Calculated properties

Within r2SCAN+D3(BJ)-ATM, Ta-site Re in wolframite-type TaScO4 (1 of 4 replaced) is found to have a net spin moment of the cell of 2 μB. Within DFT (PBEsol), the (11-20) facet of trigonal GaInTe (P3m1) (6.2 Å thick layer) is found to have a density of states within about 0.2 eV of the Fermi level of 0.271 states/eV per atom. Within HSE06 hybrid DFT, monoclinic Hg2Cd2STe3 (Cm) is found to have a calculated band gap of 0.31 eV. trigonal K2Rb3CsAs2 (P3m1) was studied in DFT (PBEsol), where its density of states within about 0.4 eV of the Fermi level equals 0.751 states/eV per atom. Within r2SCAN meta-GGA, Sn-site Ga in cubic SnCa6O8 (Fm-3m) (1 of 4 replaced) is found to have a lattice constant a of 9.526 Å, a mean distance from the doped site to its 6 nearest neighbours of 2.049 Å and a change in volume per atom of -0.709 %. tetragonal Ru2SrGe2 (I4/mmm) was studied in HSEsol, where its calculated band gap equals 0.00 eV. Hf-site W in t-HfO2 (6.25% W substitution) was studied in r2SCAN meta-GGA (remark: doubtful), where its calculated widest gap near the Fermi level equals 2.668 eV. When HfO2 (phase not stated) is measured, the band gap is 6.0 eV (gate dielectric). Within r2SCAN meta-GGA, the (100) facet of tetragonal WU2 (I4/mmm) (6.8 Å thick layer) is found to have a surface energy of 2.20 J/m2. La-site K (3-fold site) in orthorhombic Pt2La7Te2 (Imm2) (1 of 21 replaced) was studied in vdW-DF (remark: doubtful: it includes the strain energy of another functional's geometry), where its substitution energy equals 0.80 eV. Al substituting for Si (6-fold site) in ZrNi6Si4 (P-6m2) (1 in 12) was studied in r2SCAN meta-GGA, where its density of states within about 0.4 eV of the Fermi level equals 0.481 states/eV per atom. Ag-site Au in tetragonal Sn2Cu2AgNi3 (P-4m2) (1 of 4 replaced) was studied in r2SCAN+SOC, where its density of states within about 0.4 eV of the Fermi level equals 0.499 states/eV per atom. Within r2SCAN meta-GGA, tetragonal Sn2Pb3S3Se2 (I4mm) is found to have a calculated smallest direct gap of 0.333 eV. Within SevenNet-l3i5 (machine-learned potential), triclinic In2Ag3Sb2 (P-1) (remark: doubtful: the cells may differ in a second way, such as a distortion that only some of them made, so their differences needn't come from the stated change) is found to have a volume of 24.9 Å³/atom. Within r2SCAN+rVV10, the (10-10) facet of hexagonal Al3PdCo2Zr3 (P-62m) (12.0 Å thick layer) is found to have a work function of 3.91 eV. trigonal Sn2HfBa3O9 (P-3m1) was studied in GW (G0W0@PBE), where its calculated widest gap near the Fermi level equals 4.131 eV and its calculated gap between filled and empty levels equals 4.131 eV. orthorhombic Ga2AlCo3Mn3Ta3 (Imm2) was studied in r2SCAN meta-GGA, where its density equals 11.36 g/cm³, its mean distance to the nearest neighbour equals 2.546 Å, its lattice constant a equals 4.168 Å, its lattice constant b equals 12.51 Å, its lattice constant c equals 5.896 Å and its mean distance from Ga to its 8 nearest neighbours equals 2.557 Å. Within BEEF-vdW, Pd-site Au (next to 1 In, 6 Pd and 7 Ti) in trigonal InPd3Ti2 (P-3m1) (1 of 18 replaced) is found to have a density of states within about 0.4 eV of the Fermi level of 1.028 states/eV per atom. orthorhombic Sn2HgCdCu4Te8 (Amm2) was studied in vdW-DF-cx (remark: doubtful: it includes the strain energy of another functional's geometry), where its energy of mixing from Cu2CdSnTe4 and Cu2HgSnTe4 in the I-42m structure equals 0.030 meV/atom. Within HSE06+D3(BJ), Bi-site Zr (site 3 of 3) in monoclinic InBi3Te6 (Cm) (1 of 9 replaced) (remark: doubtful: it includes the strain energy of another functional's geometry) is found to have a substitution energy of -1.48 eV. Within DFT (PBEsol), the (11-20) surface of ScCu4P2 (R-3m) (5.9 Å film) is found to have a surface energy of 1.38 J/m2. Within DFT-LDA, a neutral missing S atom in tetragonal UAsS (P4/nmm) (24 atoms per supercell) is found to have a density of states within about 0.4 eV of the Fermi level of 1.873 states/eV per atom, a spin polarisation near the Fermi level of 58.77 %, a net spin moment of the cell of 17.08 μB and a largest spin moment on one atom of 1.828 μB. The (010) facet of orthorhombic IrPTe (Pmn21) (9.8 Å thick layer) was studied in r2SCAN+rVV10, where its work function equals 4.92 eV. monoclinic BiCaO2Cl (P21/m) was studied in GW (G0W0@PBE), where its calculated smallest direct gap equals 5.236 eV. Within TASK, Se-site Cl (site 2 of 2) in rhombohedral CrNaSe2 (R3m) (1 of 14 replaced) is found to have a net spin moment of the cell of 22 μB and a largest spin moment on one atom of 3.647 μB.